Calculated properties

With HSE06+D3, we obtain for HfSe$_{2}$I$_{2}$ (C2/m) a calculated E$_{gap}$ of 1.9 eV.

With r2SCAN, we obtain for interstitial O in CuGe64 (R-3m) (remark: with the framework broken) a binding energy of an extra oxygen atom to the host lattice of 1.84 eV.

With r2SCAN, we obtain for Sc$_{5}$HfN$_{4}$ (001) (C2/m) a γ$_{surf}$ of 1.8 J/m².

With r2SCAN, we obtain for Ca$_{2}$Rh$_{3}$Al$_{5}$ (Ibam) an atomic volume of 18 Å^3/atom.

With r2SCAN, we obtain for a neutral missing Ir atom in iridium(IV) sulfide (IrS$_{2}$) (P$\bar{3}$m1) a change in net magnetic moment per vacancy of 0.00 μ_B.

Calculations on Ti$_{3}$N$_{2}$ (Immm) with r2SCAN yield a crystallographic density D$_{x}$ of 5.03 g/cm3, a cohesion energy of 6.40 eV/atom and a density of states at the Fermi level of 0.462 per eV per atom.

Calculations on the (101) surface of CoBe3 (P4/mmm) with r2SCAN yield a γ$_{surf}$ of 2.6 J/m².

Calculations on SnMo$_{5}$O$_{8}$ (P2$_{1}$/c) with r2SCAN+U yield a B$_{0}$ of 86 GPa.